[r2SCAN+SOC] Ta2Se3 in P21/m: DOS within ~0.2 eV of E_F = 0.384 states/eV per atom
[rev-vdW-DF2] BaAu3Ge, (100)-oriented slab, thickness t ≈ 12 Å (ordered-cell indices), Ag substitution at the outermost Au sites: DOS within ~0.2 eV of E_F = 0.475 states/eV per atom
[DFT-PBEsol] orthorhombic Pt5Sn in No. 65: DOS within ~0.2 eV of E_F = 0.873 states/eV per atom, isotropic shear modulus μ (Hill approximation) = 58.45 GPa, isotropic Young's modulus in the Voigt–Reuss–Hill (VRH) scheme = 162.6 GPa, Poisson's ratio (Hill) = 0.391, isotropic aggregate V_P = 4.109 km s⁻¹, transverse sound velocity v_t of the polycrystalline aggregate = 1.741 km s⁻¹
[DFT-r2SCAN] Pt5Ni4, (001)-oriented slab, approximately 8 Å thick, {210} in cubic notation, with iridium replacing the outermost nickel: DOS within ~0.2 eV of E_F = 1.034 states/eV per atom, spin polarization near the Fermi level = -27.53 %, highest spin moment of any atom = 0.909 Bohr magnetons
[DFT-PBEsol] orthorhombic ScCu2Si in No. 63: DOS within ~0.2 eV of E_F = 0.417 states/eV per atom, isotropic shear modulus μ (Hill approximation) = 63.92 GPa, isotropic Young's modulus in the Voigt–Reuss–Hill (VRH) scheme = 164.9 GPa, Poisson's ratio (Hill) = 0.290, isotropic aggregate V_P = 6.080 km s⁻¹, transverse sound velocity v_t of the polycrystalline aggregate = 3.308 km s⁻¹
[DFT-PBEsol] Au3Sn4, (100)-oriented slab, thickness t ≈ 8 Å (ordered-cell indices), In substitution at the outermost Sn sites: DOS within ~0.2 eV of E_F = 0.444 states/eV per atom
[AM05] (100)-oriented tetragonal SrRhZn surface in No. 129, 9.0 Å thick (remark: doubtful): DOS within ~0.2 eV of E_F = 0.348 states/eV per atom
[DFT-PBEsol] (10-11)-oriented rhombohedral Ir2Cu3 surface in No. 166, 9.2 Å thick: DOS within ~0.2 eV of E_F = 0.857 states/eV per atom
[N12] (100)-oriented tetragonal Mg2Zn2Al surface in No. 127, 13.2 Å thick: DOS within ~0.2 eV of E_F = 0.434 states/eV per atom
[HSEsol] Rh3Ni in Pmmm, (110) surface, 4.3 Å film: DOS within ~0.2 eV of E_F = 0.509 states/eV per atom, spin polarization near the Fermi level = -47.35 %, highest spin moment of any atom = 1.339 Bohr magnetons
[HSEsol] Ca3Mg2In2, (001)-oriented slab, thickness ≈ 10 Å, indices referred to the ordered cell: DOS within ~0.2 eV of E_F = 0.482 states/eV per atom
[SOGGA] Pt4In in Imma, (001) surface, 6.9 Å film: DOS within ~0.2 eV of E_F = 1.054 states/eV per atom
[DFT (LDA)] BaAu2InSn in I-4m2, (100) surface, 6.9 Å film (remark: doubtful): DOS within ~0.2 eV of E_F = 0.619 states/eV per atom
[DFT-HSE06] (11-20)-oriented hexagonal Y4SnC2Bi surface in No. 187, 7.2 Å thick: DOS within ~0.2 eV of E_F = 0.260 states/eV per atom
[DFT-PBEsol] TiAuZn2 in Fm-3m, (110) surface, 8.7 Å film: DOS within ~0.2 eV of E_F = 0.642 states/eV per atom
[DFT-PBEsol] orthorhombic Zr5CN4 in No. 71: DOS within ~0.2 eV of E_F = 0.312 states/eV per atom, isotropic shear modulus μ (Hill approximation) = 166.4 GPa, isotropic Young's modulus in the Voigt–Reuss–Hill (VRH) scheme = 412.2 GPa, Poisson's ratio (Hill) = 0.239, isotropic aggregate V_P = 8.170 km s⁻¹, transverse sound velocity v_t of the polycrystalline aggregate = 4.786 km s⁻¹
[SG4] Zr2PdSi2 in Immm, (100) surface, 5.7 Å film: DOS within ~0.2 eV of E_F = 0.685 states/eV per atom
[DFT (LDA)] tetragonal V8Cr in No. 139: DOS within ~0.2 eV of E_F = 1.605 states/eV per atom
[DFT-HSE06] MnFeCoPd in P4mm: DOS within ~0.2 eV of E_F = 0.363 states/eV per atom, spin polarization near the Fermi level = -50.29 %, highest spin moment of any atom = 3.854 Bohr magnetons
[DFT-HSE06] (10-10)-oriented trigonal Fe2Rh3Cu surface in No. 164, 10.8 Å thick: DOS within ~0.2 eV of E_F = 0.329 states/eV per atom, spin polarization near the Fermi level = -43.10 %, highest spin moment of any atom = 3.678 Bohr magnetons
[TM] monoclinic NbSn2S4Se2 in No. 12, 2D slab, number of layers: 1: DOS within ~0.2 eV of E_F = 0.240 states/eV per atom
[DFT-r2SCAN] (100)-oriented tetragonal ScHf2Si2 surface in No. 127, 7.0 Å thick: DOS within ~0.2 eV of E_F = 0.928 states/eV per atom
[DFT-PBEsol] Pd5CuGa6 in Cmmm, (010) surface, 6.5 Å film (remark: doubtful): DOS within ~0.2 eV of E_F = 0.427 states/eV per atom
[r2SCAN+SOC] Ti2InN in R3m, (11-20) surface, 4.6 Å film: DOS within ~0.2 eV of E_F = 0.449 states/eV per atom
[DFT-PBEsol] rhombohedral RuPt in No. 166: DOS within ~0.2 eV of E_F = 1.381 states/eV per atom, mean Fermi velocity ⟨v_F⟩ = 4.391 10⁵ m/s
[DFT-r2SCAN] La6SbTe3S2 in C2/m, (010) surface, 13.0 Å film: DOS within ~0.2 eV of E_F = 0.530 states/eV per atom
[GAM] (001)-oriented orthorhombic AuCu3In surface in No. 74, 12.7 Å thick: DOS within ~0.2 eV of E_F = 0.276 states/eV per atom
[SG4] (10-10)-oriented hexagonal Sc2ZrAl6 surface in No. 191, 13.3 Å thick: DOS within ~0.2 eV of E_F = 0.472 states/eV per atom
[DFT-PBEsol] (10-10)-oriented hexagonal CePd2In surface in No. 194, 11.9 Å thick: DOS within ~0.2 eV of E_F = 2.348 states/eV per atom, highest spin moment of any atom = 0.851 Bohr magnetons
[vdW-DF2] tetragonal IrPd8 in No. 139: DOS within ~0.2 eV of E_F = 2.020 states/eV per atom
[MS-PBEl] (0001)-oriented rhombohedral RuPt2Al4 surface in No. 166, 13.7 Å thick: DOS within ~0.2 eV of E_F = 0.375 states/eV per atom
[rMGGAC] (100)-oriented orthorhombic NiAu2CuSn2 surface in No. 71, 7.9 Å thick (remark: doubtful): DOS within ~0.2 eV of E_F = 0.360 states/eV per atom